Computed values

crystal; space group; system; method; remark; result
Ti₅Te₄; I4/m; (110) slab, slab: large; r2SCAN; -; "hydrogen adsorption energy calculated with the r²SCAN functional 0.44 eV; nitrogen adsorption energy calculated with the r²SCAN functional 0.41 eV; r2SCAN-calculated ΔΔE_ads(H − N) 0.03 eV"
Mg2NiHg; Fm-3m; -; HSE06; -; mean atomic volume 16.9 A^3/atom
CaNdAlO₄; Pnma; -; r2SCAN; -; E_f -3.44 eV per atom
LiBi₃O₃SIF; P2₁/m; -; HSE06; -; computed electronic band gap 1.55 eV
Rb10LaIr9O30; R-3m; -; r2SCAN; -; incompressibility 52 GPa
Ba₅Hf₄TaN₁₀; P4/n; -; r2SCAN+rVV10; -; incompressibility 119 GPa
YAuO₂; P6₃/mmc; -; r2SCAN; -; mean atomic volume 16.5 A^3/atom
Sc₂Nb₂AlC₂Cl; P6₃/mmc; -; r2SCAN; -; "theoretical density 5.04 g/cm³; decomposition energy (negative if stable) 45 meV/atom; energy of cohesion 6.11 eV per atom; Fermi-level density of states 0.20 per eV per atom"
FrRb₁₁(OCN)₁₁(SCN); P1; -; r2SCANh; -; mean atomic volume 19.1 A^3/atom
t-AlF₃; -; (101) slab; r2SCAN; -; surface energy per unit area 1.06 J m⁻²
AgVF₆; Ia-3; -; r2SCAN; -; magnetic moment per atom 0.00 μB/atom
LiWSbO6; P-421m; -; r2SCAN; -; mean atomic volume 11.1 A^3/atom
KCuIr₂S₄; P-3m1; -; r2SCAN; -; computed electronic band gap 1.38 eV
BaNb₂Al₂₀; Fd-3m; -; r2SCAN; -; E_f -0.16 eV per atom
YRuSi₂; Cmcm; -; r2SCAN; -; mean atomic volume 17.6 A^3/atom
Zn₂PCl; I-42d; (110) slab; r2SCAN; -; surface energy per unit area 0.45 J m⁻²
Cs₂Ba; P6₃/mmc; (10-13) slab; r2SCAN+rVV10; perhaps lowered by a distortion; surface energy per unit area 0.15 J m⁻²
Zn₅S₃F₄; C222₁; -; r2SCAN+rVV10; -; "theoretical density 4.58 g/cm³; decomposition energy (negative if stable) 52 meV/atom; energy of cohesion 3.51 eV per atom"
Sn4TeSe7; R3m; -; the study of doping limits (r2SCAN+rVV10, against HSE06's band edges); -; n-type doping limit below the CBM -1.11 eV
Tl₂CaSe₂; Ibam; -; HSE06; -; "computed lowest direct bandgap 1.72 eV; bandgap calculated with spin–orbit coupling (SOC) 1.51 eV"
ZrSb; Cmcm; (112) surface; r2SCAN; -; surface energy per unit area 0.72 J m⁻²
Zr12Te23; P31m; -; a learned potential, on a structure that the potential relaxed and DFT didn't; -; "MLIP-relaxed volume (no DFT relaxation) 30.48 A^3/atom; formation energy from a machine-learning potential on its own relaxed structure without DFT relaxation -0.982 eV per atom; MLIP energy above competing phases (MLIP-relaxed structure, no DFT relaxation) 50 meV/atom"
Ba₆Sr₂₀MgO₂₆; I4mm; -; r2SCAN; -; optical dielectric constant calculated with r2SCAN 3.95
W₂Sb; P4/nmm; -; r2SCAN; -; "theoretical density 13.74 g/cm³; decomposition energy (negative if stable) 197 meV/atom; energy of cohesion 5.96 eV per atom; Fermi-level density of states 0.32 per eV per atom"
GdCu₁₈In₉Ga₈O₃₆; P-3m1; -; r2SCAN; -; computed electronic band gap 0.84 eV
NH4Rb4Mn2Cl9; I-4m2; -; r2SCAN+rVV10; -; "minimum energy spacing between the highest and second-highest valence bands near the band edge 0.00 eV; hole effective mass in the lightest direction 6.80 m0; depth of the highest opposite-spin valence state below the valence band maximum 0.00 eV; separation ΔE between the top valence band and the next lower band at the hole band edge 0.02 eV"
Ni₂Ge; P2₁/m; -; r2SCAN; -; mean atomic volume 12.0 A^3/atom
Y₃BiO₆; Ia-3; -; the study of doping limits (r2SCAN, against HSE06's band edges); -; "p-type Fermi level limit above Ev 0.25 eV; n-type doping limit below the CBM 1.70 eV"
Ag₃SF; P1; -; r2SCAN+rVV10; -; "modulus of elasticity in shear 12 GPa; Young's modulus of elasticity 35 GPa"
Li₂MgNi₂CuAs₃; Amm2; (102) slab, no spin; r2SCAN; -; surface energy per unit area 0.88 J m⁻²
TiNi2Hg3; Fd-3m; -; r2SCAN; -; mean atomic volume 16.5 A^3/atom
GaAlSb₂; I-42d; -; HSE06 with spin-orbit coupling; -; "Eg,dir − Eg (HSE06+SOC) 0.16 eV; Eg(HSE06) − Eg(HSE06+SOC) 0.23 eV"